We ran r2SCAN + SOC on electrons in NH4Al(CO3)(OH)2 (Pnma) and found that its maximum S²σ/τ at room temperature for abs(S) ≥ 100 μV/K is 3.3 ×10¹⁰ W/(m K² s).

We ran r2SCAN+rVV10 on titanium(0001)/single-layer tin selenide (remark: the sheet didn't stay whole) and found that its out-of-plane spacing between the 2D layer and the electrode is 1.886 Å.